Computed values

Formula; Method; Remark; Longest I-Si bond length in the adsorbate [Å]
SiI₄ adspecies on the Si termination of tetragonal WSi₂(112); rev-vdW-DF2; "a pose with a barely broken bond is lower; some starts fell apart, so it may be short-lived"; 2.51